Calculated properties

We ran PET-MAD (a learned potential) on the Si⁰–Si²⁺–O hop of one boron atom at a rough Si(001)–SiO2 boundary (no. 3, with Si–Si = 2.34 Å and Si–O–Si = 128°) and found that its hop reaction energy (E_FS − E_IS) is -1.70 eV and its activation energy for migration is 0 eV.
We ran PET-MAD (a learned potential, unrelaxed) on Si-site Sn at the junction of amorphous Ti0.50Si0.50 with Si (sample no. 7, layer 1, site no. 3, local environment: 4 Ti, 2 Si) and found that its segregation energy with respect to a bulk site is -0.158 eV.
We ran LDA (SIESTA, on a learned potential's structure, single-ζ) on a Σ17(410) Ir GB (variant 2) with S_i in void 1 plus S_Ir at the site of large atomic volume and found that its RA product is 0.8869 fΩ m².
We ran r2SCAN (VASP, relaxed) on an amorphous Zr0.50Si0.50 contact on Si (sample 2) with Sb at void site 2 of the film, next to 4 Zr and 5 Si atoms and found that its segregation energy with respect to a bulk site is -1.14 eV, its electron SBH shift is -0.00395 eV and its ΔV (doped − undoped) is 19.5 Å3.
We ran PET-MAD (a learned potential, unrelaxed) on S substituting for Si at site 18 (7 Ti and 2 Ge neighbors) in the film of an amorphous Ti0.50(Si,Ge)0.50 contact to Si0.5Ge0.5 (wide sample 4) and found that its segregation energy with respect to a bulk site is -1.65 eV.
When oxygen adsorbed on Hf(0001) strained by +1% is calculated with BEEF-vdW (VASP), the ΔE_ads(O, θ = 1/4 ML) is -5.95 eV, the differential O adsorption energy from 1/4 to 1/2 ML is -5.81 eV, the incremental adsorption energy of O from 1/2 to 1 ML coverage is -5.30 eV, the work function at 1/4 ML relative to the clean surface is -0.13 eV and the wavenumber of the perpendicular mode of adsorbed O at 1/4 ML is 424 1/cm.
When B for Si in plane 5 (site 1, with 4 Si as neighbours) at a contact of amorphous Ti0.50Si0.50 on Si, sample 23 is calculated with a tunnelling model on r2SCAN (VASP, relaxed), the log10 of the specific contact resistivity in Ω·cm² is -9.45.
When As-doped a-Ti0.33(Si,Ge)0.67/Si0.5Ge0.5 contact sample 2 (dopant on Si site 1, plane 1, coordination: 2 Ge + 2 Si) is calculated with a tunnelling model on HSE06+SOC, the log10 of the specific contact resistivity in Ω·cm² is -8.85.
When the a-Ti0.33(Si,Ge)0.67/Si0.5Ge0.5 interface (sample 3) with P in a cavity of the amorphous film (site 1, no adjacent atoms) is calculated with PET-MAD (a learned potential, unrelaxed), the segregation energy with respect to a bulk site is 1.84 eV.
When O/Pd(1 ML)/Au(111) (ε = -3%) is calculated with BEEF-vdW (Quantum ESPRESSO, free layers: 2, layers: 4), the ΔE_ads(O, θ = 1/4 ML) is -0.868 eV, the differential O adsorption energy from 1/4 to 1/2 ML is -0.609 eV, the incremental adsorption energy of O from 1/2 to 1 ML coverage is 0.675 eV, the work function at 1/4 ML relative to the clean surface is 0.67 eV and the wavenumber of the perpendicular mode of adsorbed O at 1/4 ML is 407 1/cm.
When the insertion reaction of Al(OH) with the H3Si–SiH2Cl σ bond is calculated with CCSD(T) at the basis limit, the E(TS) − E(separated reactants) for insertion is 98.55 kJ mol⁻¹, the product energy relative to separated reactants is -65.67 kJ mol⁻¹ and the singlet–triplet gap of the inserting species is 295.92 kJ mol⁻¹.
When Ga for Si in plane 4 (site 1, with 2 Ge and 2 Si as neighbours) at a contact of amorphous Ti0.50(Si,Ge)0.50 on Si0.5Ge0.5, sample 17 is calculated with HSE06+SOC, the segregation energy with respect to a bulk site is -0.48 eV and the electron SBH shift is 0.868 eV.
When a Σ13(510) grain boundary in molybdenum with sulfur segregated to interstitial site 1 is calculated with LDA (SIESTA, on a learned potential's structure, single-ζ), the RA product is 0.7617 fΩ m².
When a Σ5(310) molybdenum grain boundary with carbon segregated to interstitial site 2 and sulfur to the compressed substitutional site is calculated with PET-MAD (a learned potential), the segregation energy per point defect is -0.8 eV and the excess free volume is 1.25 Å.
We ran r2SCAN (VASP, relaxed, k points: 3, spin orbit: False) on Sb replacing Si in atomic layer 5 of the interface between amorphous Ti0.50(Si,Ge)0.50 and Si0.5Ge0.5 (site 1, coordinated to 3 Ge and 1 Si, wide sample 3) and found that its segregation energy with respect to a bulk site is -0.697 eV, its electron SBH shift is -0.389 eV and its ΔV (doped − undoped) is 8.32 Å3.
We ran PET-MAD (a learned potential, grain ang: 18, relaxed ang: 12) on a Σ17(410) grain boundary in Cu with S in hole 1 and found that its segregation energy per point defect is -0.578 eV, its grain boundary energy per unit area is 0.61 J/m2 and its excess free volume is 0.807 Å.